{"formula": "α-cristobalite SiO2(101) with 4.9 single silanols per nm²", "case": "cell's unreacted O-H bonds (4, held in place) around the step Mo(CO)6 → Mo(CO)5* + CO, 1.6 nm² cell", "xc": "PBEsol Born charges", "remark": "not checked against measurements; the product may have lower forms; rough, from few k-points", "summed IR stretch intensity (after the step, E ⊥ surface) [km/mol]": 27}
{"formula": "2×1-reconstructed (100) face of silicon with one hydrogen atom chemisorbed on every dimer atom", "case": "cell's unreacted Si-H bonds (6, held in place) around the step Si-H* + HfBr4 → Si-HfBr3* + HBr, simulation cell of 1.2 nm²", "xc": "PBEsol Born charges", "remark": "not checked against measurements; rough, from few k-points", "total IR absorption intensity of these bonds' stretches in the step's initial state (E-field along the surface normal) [km/mol]": 81}